First-principles data

| Crystal | Space group | System | Functional | Volume [Å³ per atom] |
|---|---|---|---|---|
| HfNbNiSi4Zr | Pm | superlattice period 1 + 1 | PET-OMat-S (machine-learned potential) | 15.7 |
| CoFe2Mn2NiPt2 | Pc | superlattice period 2 + 2 | MACE-MPA-0 (machine-learned potential) | 13.0 |
| GaAlAs2 | P3m1 | - | GGA-PBEsol | 22.8 |
| CHfNTi | P3m1 | - | r²SCAN | 11.0 |